Computed values

rev-vdW-DF2 predicts that Al(CH₃CH(CH₂)CH₃)2F on the Al termination of Al₃Ta(110) has a shortest bond from adsorbate Al to surface Al of 2.63 Å, a shortest bond from adsorbate Al to surface Ta of 2.81 Å, a shortest bond from adsorbate C to surface Al of 2.19 Å, a shortest bond from adsorbate F to surface Al of 1.87 Å, a longest Al-C bond length within the adsorbate of 2.32 Å and a longest C-C bond length within the adsorbate of 1.54 Å.
optB88-vdW//rev-vdW-DF2 gives the surface reaction Al(CH₃CH(CH₂)CH₃)I(ads) → Al(CH₃CH(CH₂)CH₃)(ads) + I(ads) on Al₃Ti(110) with Al termination (remark: the same calculation in rev-vdW-DF2 missed its lab check; the top lies below the separated reactants or products) an activation barrier from the adsorbed reactant of 0.09 eV.
LAK on r2SCAN geometries predicts that an In atom (bonded to 6 O; 2.53 Å from the defect) at interstitial H (charge +1; as a hydroxyl; nearest metals Ga at 2.5 Å, In at 2.5 Å, In at 2.5 Å, Zn at 2.7 Å and In at 3.3 Å) in amorphous In-Ga-Zn oxide (In:Ga:Zn = 4:1:1) (remark: such values missed their lab check, which had only other elements; a learned potential made the glass) has a quadrupole coupling C_Q of ¹¹⁵In of 208 MHz.
ωB97M-V/SMD//B3LYP-D4 with 12 explicit outer waters and a learned potential's vibrations predicts that the aqueous conversion of [Sc(HO2)3(H2O)3] (dodecahedral, singlet, ligand bound by 3 O and 2 OH, protonated at O and coordinated O ×2) to [Sc(HO2)3(H2O)] (pentagonal bipyramidal, singlet, ligand bound by 3 O and 3 OH, protonated at coordinated O ×3) (balanced by liquid water; ligand, in any protonation state: peroxide) (remark: not checked against measurements; unsure by about 10 kJ/mol) has a standard Gibbs energy change at 25 °C of 3.0 kJ/mol.